Simulation summary

Task: estimate the r²SCAN result for tetragonal Pt7Ge2Sb (#139).
Answer: intensity reflection coefficient at 450 nm 54 %, intensity reflection coefficient at 550 nm 58 %, intensity reflection coefficient at 633 nm 64 % and intensity reflection coefficient at 650 nm 65 %

Task: estimate the r²SCAN result for orthorhombic In4Au2Sr (#65).
Answer: intensity reflection coefficient at 450 nm 76 %, intensity reflection coefficient at 550 nm 76 %, intensity reflection coefficient at 633 nm 76 % and intensity reflection coefficient at 650 nm 77 %

Q: What does r²SCAN give for HfMo2 (I4/mmm)?
A: The intensity reflection coefficient at 450 nm is 59 %, the intensity reflection coefficient at 550 nm is 59 %, the intensity reflection coefficient at 633 nm is 59 % and the intensity reflection coefficient at 650 nm is 58 %.

Q: What does r²SCAN give for orthorhombic CuLaSrGe3 (#69)?
A: The intensity reflection coefficient at 450 nm is 46 %, the intensity reflection coefficient at 550 nm is 47 %, the intensity reflection coefficient at 633 nm is 44 % and the intensity reflection coefficient at 650 nm is 43 %.

Q: What does r²SCAN give for cubic AlFeCo2 (#225)?
A: The intensity reflection coefficient at 450 nm is 54 %, the intensity reflection coefficient at 550 nm is 70 %, the intensity reflection coefficient at 633 nm is 60 % and the intensity reflection coefficient at 650 nm is 58 %.

Q: What does r²SCAN give for tetragonal MgYCa2O (#123)?
A: The intensity reflection coefficient at 450 nm is 50 %, the intensity reflection coefficient at 550 nm is 48 %, the intensity reflection coefficient at 633 nm is 46 % and the intensity reflection coefficient at 650 nm is 45 %.

Q: What does r²SCAN give for Ru4RhGa5 (P4/mmm)?
A: The intensity reflection coefficient at 450 nm is 43 %, the intensity reflection coefficient at 550 nm is 37 %, the intensity reflection coefficient at 633 nm is 32 % and the intensity reflection coefficient at 650 nm is 34 %.

Task: estimate the r²SCAN result for Ta2Pt9Ag (P4/mmm).
Answer: intensity reflection coefficient at 450 nm 62 %, intensity reflection coefficient at 550 nm 59 %, intensity reflection coefficient at 633 nm 60 % and intensity reflection coefficient at 650 nm 60 %

Q: What does r²SCAN give for tetragonal SnAlGa14 (#123)?
A: The intensity reflection coefficient at 450 nm is 93 %, the intensity reflection coefficient at 550 nm is 93 %, the intensity reflection coefficient at 633 nm is 93 % and the intensity reflection coefficient at 650 nm is 93 %.

Task: estimate the r²SCAN+rVV10 result for cubic Pd3La3Te4 (#220).
Answer: intensity reflection coefficient at 450 nm 38 %, intensity reflection coefficient at 550 nm 43 %, intensity reflection coefficient at 633 nm 46 % and intensity reflection coefficient at 650 nm 44 %

Q: What does r²SCAN give for CaPd4Si3 (P4/mmm)?
A: The intensity reflection coefficient at 450 nm is 48 %, the intensity reflection coefficient at 550 nm is 60 %, the intensity reflection coefficient at 633 nm is 66 % and the intensity reflection coefficient at 650 nm is 67 %.

Q: What does r²SCAN give for orthorhombic Ga2NbHf (#38)?
A: The intensity reflection coefficient at 450 nm is 42 %, the intensity reflection coefficient at 550 nm is 47 %, the intensity reflection coefficient at 633 nm is 49 % and the intensity reflection coefficient at 650 nm is 49 %.

Q: What does r²SCAN give for CaPd6Ag5 (Immm)?
A: The intensity reflection coefficient at 450 nm is 50 %, the intensity reflection coefficient at 550 nm is 52 %, the intensity reflection coefficient at 633 nm is 53 % and the intensity reflection coefficient at 650 nm is 53 %.

Q: What does r²SCAN give for hexagonal Ga4Zn6Sr (#187)?
A: The intensity reflection coefficient at 450 nm is 76 %, the intensity reflection coefficient at 550 nm is 74 %, the intensity reflection coefficient at 633 nm is 73 % and the intensity reflection coefficient at 650 nm is 74 %.

Task: estimate the r²SCAN result for YSc2MgO (P4/mmm).
Answer: intensity reflection coefficient at 450 nm 48 %, intensity reflection coefficient at 550 nm 54 %, intensity reflection coefficient at 633 nm 50 % and intensity reflection coefficient at 650 nm 50 %

Q: What does r²SCAN give for tetragonal PdRh3La2Sb4 (#115)?
A: The intensity reflection coefficient at 450 nm is 36 %, the intensity reflection coefficient at 550 nm is 44 %, the intensity reflection coefficient at 633 nm is 41 % and the intensity reflection coefficient at 650 nm is 41 %.

Q: What does r²SCAN give for tetragonal Pb2Lu (#139)?
A: The intensity reflection coefficient at 450 nm is 66 %, the intensity reflection coefficient at 550 nm is 72 %, the intensity reflection coefficient at 633 nm is 73 % and the intensity reflection coefficient at 650 nm is 73 %.

Q: What does r²SCAN give for MgAgAu2Zn (P21/m)?
A: The intensity reflection coefficient at 450 nm is 70 %, the intensity reflection coefficient at 550 nm is 74 %, the intensity reflection coefficient at 633 nm is 77 % and the intensity reflection coefficient at 650 nm is 78 %.

Q: What does r²SCAN give for tetragonal Ni9TaTi2 (#123)?
A: The intensity reflection coefficient at 450 nm is 68 %, the intensity reflection coefficient at 550 nm is 61 %, the intensity reflection coefficient at 633 nm is 68 % and the intensity reflection coefficient at 650 nm is 67 %.

Task: estimate the r²SCAN result for La3NiGa10 (Pmmm).
Answer: intensity reflection coefficient at 450 nm 52 %, intensity reflection coefficient at 550 nm 54 %, intensity reflection coefficient at 633 nm 56 % and intensity reflection coefficient at 650 nm 56 %

Q: What does r²SCAN give for tetragonal MgGd2Ge2 (#127)?
A: The intensity reflection coefficient at 450 nm is 45 %, the intensity reflection coefficient at 550 nm is 48 %, the intensity reflection coefficient at 633 nm is 46 % and the intensity reflection coefficient at 650 nm is 46 %.

Task: estimate the r²SCAN result for Pd12Au3Sn (P4/mmm).
Answer: intensity reflection coefficient at 450 nm 57 %, intensity reflection coefficient at 550 nm 62 %, intensity reflection coefficient at 633 nm 65 % and intensity reflection coefficient at 650 nm 66 %

Q: What does r²SCAN give for Y6Mg2ON (Fm-3m)?
A: The intensity reflection coefficient at 450 nm is 50 %, the intensity reflection coefficient at 550 nm is 51 %, the intensity reflection coefficient at 633 nm is 43 % and the intensity reflection coefficient at 650 nm is 44 %.

Q: What does r²SCAN give for tetragonal Al4AgCu3Y2 (#115)?
A: The intensity reflection coefficient at 450 nm is 43 %, the intensity reflection coefficient at 550 nm is 42 %, the intensity reflection coefficient at 633 nm is 66 % and the intensity reflection coefficient at 650 nm is 68 %.

Q: What does r²SCAN give for Ba2Mg2Al15 (R-3m)?
A: The intensity reflection coefficient at 450 nm is 77 %, the intensity reflection coefficient at 550 nm is 76 %, the intensity reflection coefficient at 633 nm is 77 % and the intensity reflection coefficient at 650 nm is 77 %.

Q: What does r²SCAN give for cubic Rh3UB (#221)?
A: The intensity reflection coefficient at 450 nm is 52 %, the intensity reflection coefficient at 550 nm is 47 %, the intensity reflection coefficient at 633 nm is 53 % and the intensity reflection coefficient at 650 nm is 54 %.

Task: estimate the r²SCAN result for La2Pt4CuP3 (P-4m2).
Answer: intensity reflection coefficient at 450 nm 42 %, intensity reflection coefficient at 550 nm 45 %, intensity reflection coefficient at 633 nm 45 % and intensity reflection coefficient at 650 nm 45 %

Q: What does r²SCAN give for cubic Sc6BBi2 (#225)?
A: The intensity reflection coefficient at 450 nm is 42 %, the intensity reflection coefficient at 550 nm is 50 %, the intensity reflection coefficient at 633 nm is 49 % and the intensity reflection coefficient at 650 nm is 48 %.

Q: What does r²SCAN give for orthorhombic Zr2ScY (#38)?
A: The intensity reflection coefficient at 450 nm is 60 %, the intensity reflection coefficient at 550 nm is 61 %, the intensity reflection coefficient at 633 nm is 59 % and the intensity reflection coefficient at 650 nm is 57 %.

Q: What does r²SCAN give for LaMgZnIn2 (I-4m2)?
A: The intensity reflection coefficient at 450 nm is 55 %, the intensity reflection coefficient at 550 nm is 56 %, the intensity reflection coefficient at 633 nm is 53 % and the intensity reflection coefficient at 650 nm is 53 %.

Task: estimate the r²SCAN result for monoclinic Cu5Ge (#12).
Answer: intensity reflection coefficient at 450 nm 59 %, intensity reflection coefficient at 550 nm 61 %, intensity reflection coefficient at 633 nm 69 % and intensity reflection coefficient at 650 nm 72 %

Q: What does r²SCAN give for cubic RhHf2 (#227)?
A: The intensity reflection coefficient at 450 nm is 52 %, the intensity reflection coefficient at 550 nm is 47 %, the intensity reflection coefficient at 633 nm is 51 % and the intensity reflection coefficient at 650 nm is 52 %.